We ran SevenNet-l3i5 (machine-learned potential) on Cs2FI (space group P4/mbm, tetragonal) and found that its V/N is 45.0 Å3/atom.
We ran PBEsol on a (100) slab of niobium diarsenide (NbAs2) (space group C2/m, monoclinic) (16.4 Å film) and found that its work function Φ is 4.80 eV.